First-principles data

compound; symmetry; system; theory; remark; result
ferroelectric orthorhombic hafnium oxide; -; tantalum-silicon pair (TaHf–SiHf), global-minimum configuration found for each charge state; hybrid DFT (HSE06); "it may have changed its form; not checked against measurements"; change in formation energy at -2% biaxial strain in the (001) plane (charge +1, Fermi level at the valence band top) -227 meV
monoclinic ZrO2; P21/c; F on O's site next to Ga on Zr's site, in its lowest form at each charge; hybrid DFT (HSE06); "it may have changed its form; not checked against measurements"; change in formation energy at -2% biaxial strain in the (001) plane (charge -2, Fermi level at the valence band top) 294 meV
Si2N2O; Cmc21; B on Si's site next to O on N's site, in its lowest form at each charge; hybrid DFT (HSE06); "the pair may not be bound; it may have changed its form; not checked against measurements"; change in formation energy at -2% biaxial strain in the (001) plane (charge -2, Fermi level at the valence band top) 338 meV